{"formula": "SnSi2Ge3", "sg": "Cm", "case": "neutral Ge-on-Si antisite defect (site 3 of 4), relative to the pure elements, supercell of 36 atoms", "xc": "MACE-MPA-0 (machine-learned potential)", "E_form [eV]": -0.11}
{"formula": "Pb2SnTiO6", "sg": "R3m", "case": "neutral Sn-on-Pb antisite defect (site 1 of 2), relative to the pure elements, supercell of 30 atoms", "xc": "r2SCAN", "remark": "doubtful: it includes the strain energy of another functional's geometry", "E_form [eV]": 0.70}
{"formula": "NaLiY2Se4", "sg": "C2/m", "case": "neutral Y interstitial, 32-atom cell, from the pure elements", "xc": "SevenNet-l3i5+D3(BJ) (machine-learned potential)", "E_form [eV]": -0.92}
{"formula": "fcc Ru", "case": "neutral Ru self-interstitial, relative to the pure elements, supercell of 27 atoms", "xc": "PET-OMAD-S (machine-learned potential)", "E_form [eV]": 8.06}